Q: What does r²SCAN on r²SCAN+rVV10 geometries give for a surface Mo atom (bonded to 2 O and 10 Mo, and to N of the adsorbate; 1.0 Å below the adsorbate-free surface's top heavy atom) beside reacted HfCp(NMe2)3 (split into C9H17HfN2 (on Mo and O) and C2H6N (on Mo)) on Mo(110)-(2×1) with 0.5 ML of O in threefold hollow sites (surface coverage 0.89 nm⁻²) (remark: other products may be lower)?
A: The Bader charge of Mo (ground state) is 0.81 e and the Bader charge of Mo (with the core hole, counting its charge) is 0.35 e.